First-principles data

RbMg4P2As (space group P4/mmm), neutral Mg vacancy, 32-atom cell, from the pure elements by DFT-PBEsol (remark: doubtful) -> E_f 3.13 eV
trigonal FrCu₃S₂ (space group #164), neutral lithium interstitial defect, 36-atom supercell, elemental reference states by r²SCAN+D3(BJ)-ATM (remark: doubtful: it includes the strain energy of another functional's geometry) -> E_f 0.47 eV
tetragonal Ti₂Ir (space group #139), neutral iridium vacancy, supercell size: 27 atoms, chemical potential limit: Ir-rich by DFT-PBEsol -> E_f 2.95 eV
trigonal ordered Hf₀.₅Zr₀.₅S₁.₂₅Se₀.₇₅ (space group #156), neutral interstitial sulfur, 36-atom supercell, elemental reference states by r²SCAN+D3(BJ)-ATM -> E_f 1.09 eV
orthorhombic K₂P₃ (space group #69), neutral phosphorus vacancy (4-fold site), supercell size: 30 atoms, chemical potential limit: P-rich by DFT-r2SCAN -> E_f 1.37 eV
orthorhombic Rh₂Sb (space group #62), neutral rhodium vacancy (site 2 of 2), supercell size: 24 atoms, chemical potential limit: Rh-rich by OFR2 (remark: doubtful: it includes the strain energy of another functional's geometry) -> E_f 0.49 eV
orthorhombic Ga₂STe₂ (space group #44), neutral gallium antisite on the tellurium site, 35-atom supercell, elemental reference states by DFT-r2SCAN -> E_f 2.01 eV
Hg2Zn3Se4Te (space group R3m), neutral Zn-on-Te antisite, 40-atom cell, from the pure elements by OFR2 (remark: doubtful: it includes the strain energy of another functional's geometry) -> E_f 3.22 eV
hexagonal CaAl₂Si₂ (space group #194), neutral calcium vacancy, 30-atom supercell, elemental reference states by MS0 (remark: doubtful: it includes the strain energy of another functional's geometry) -> E_f 3.00 eV
tetragonal Sc₂IrCu (space group #123), neutral copper vacancy, 32-atom supercell, elemental reference states by DFT-HSE06 (remark: doubtful: it includes the strain energy of another functional's geometry) -> E_f 0.74 eV
tetragonal MnFe₄Co₂Ni (space group #139), neutral nickel vacancy, 32-atom supercell, elemental reference states by DFT-r2SCAN -> E_f 1.76 eV
monoclinic La₆AsP₂Se₃ (space group #12), neutral interstitial arsenic, 36-atom supercell, elemental reference states by DFT-r2SCAN -> E_f 1.88 eV
rhombohedral ordered Hg₀.₇₅Zn₀.₂₅Se₀.₅Te₀.₅ (space group #160), neutral mercury antisite on the selenium site (next to 1 Hg and 3 Zn), 32-atom supercell, elemental reference states by DFT (LDA) (remark: doubtful: it includes the strain energy of another functional's geometry) -> E_f 2.01 eV
monoclinic ordered W₀.₂₅Mo₀.₇₅S₀.₅Te₁.₅ (space group #6), neutral tellurium vacancy (site 1 of 6), 24-atom supercell, elemental reference states by SevenNet-0 (machine-learned potential) (remark: doubtful: it includes the strain energy of another functional's geometry) -> E_f 1.54 eV
rhombohedral ordered Cs₁.₅Na₁.₅As (space group #166), neutral cesium vacancy (13-fold site), 32-atom supercell, elemental reference states by DFT-PBEsol -> E_f 1.36 eV
cubic NaCaCoH₆ (space group #216), neutral calcium vacancy, 36-atom supercell, elemental reference states by SevenNet-0 (machine-learned potential) -> E_f 3.96 eV
Ca2Pt4ZnSn3 (space group P-4m2), neutral Pt vacancy (site 2 of 3), 30-atom cell, from the pure elements by DFT-r2SCAN -> E_f 0.67 eV
orthorhombic Hf₃Ni₄Si₄ (space group #71), neutral hafnium vacancy (12-fold site), 33-atom supercell, elemental reference states by DFT (LDA) (remark: doubtful: it includes the strain energy of another functional's geometry) -> E_f 4.49 eV
trigonal ordered HfTaS₂.₅Se₁.₅ (space group #156), neutral selenium antisite on the sulfur site (site 5 of 5), 36-atom supercell, elemental reference states by rVV10 -> E_f 0.53 eV
monoclinic CsH₄MnO₂F₄ (space group #15), neutral fluorine vacancy (site 2 of 2), 24-atom supercell, elemental reference states by DFT-HSE06 (remark: doubtful: it includes the strain energy of another functional's geometry) -> E_f 3.03 eV
Fe3PtNi4 (space group I4/mmm), neutral Fe vacancy (next to 2 Fe, 8 Ni and 2 Pt), 32-atom cell, from the pure elements by DFT-PBEsol -> E_f 1.59 eV
tetragonal NbWO₄ (space group #109), neutral tungsten antisite on the niobium site, 36-atom supercell, elemental reference states by DFT-r2SCAN -> E_f 2.15 eV
tetragonal Ti₃Ta₂NbRu₆ (space group #107), neutral tantalum antisite on the titanium site (site 2 of 3), 24-atom supercell, elemental reference states by DFT-r2SCAN -> E_f 1.19 eV
trigonal ordered GaTe₀.₁₂₅Se₀.₆₂₅S₀.₂₅ (space group #156), neutral sulfur vacancy (site 2 of 2), 48-atom supercell, elemental reference states by r²SCAN+D3(BJ) -> E_f 3.82 eV
tetragonal PtNi₂Ga (space group #119), neutral gallium antisite on the platinum site, 32-atom supercell, elemental reference states by DFT-HSE06 (remark: doubtful: it includes the strain energy of another functional's geometry) -> E_f -0.34 eV
orthorhombic CrPd₃ (space group #69), neutral oxygen interstitial defect, supercell size: 32 atoms, chemical potential limit: Pd-rich by DFT-HSE06 (remark: doubtful: it includes the strain energy of another functional's geometry) -> E_f -0.01 eV
RuZnSn4 (space group I4/mcm), neutral Ru-on-Zn antisite, 24-atom cell, from the pure elements by PET-OMAD-S (machine-learned potential) -> E_f 0.13 eV
Hf4Zr3N7 (space group C2/m), neutral O interstitial, 42-atom cell, from the pure elements by SevenNet-0 (machine-learned potential) -> E_f -1.16 eV
triclinic IrBiO₄ (space group #2), neutral bismuth vacancy, 36-atom supercell, elemental reference states by PET-OMat-S (machine-learned potential) -> E_f 4.36 eV
tetragonal CaPt₂O₄ (space group #131), neutral nitrogen interstitial defect, 28-atom supercell, elemental reference states by optB86b-vdW (remark: doubtful: it includes the strain energy of another functional's geometry) -> E_f 2.20 eV
ZrTaC2 (space group P3m1), neutral Zr vacancy (site 3 of 3), 36-atom cell, from the pure elements by r²SCAN+SOC -> E_f 7.63 eV
inverse Heusler Mn₂CoGe, neutral manganese antisite on the germanium site, 32-atom supercell, elemental reference states by PET-OMat-S (machine-learned potential) -> E_f 0.84 eV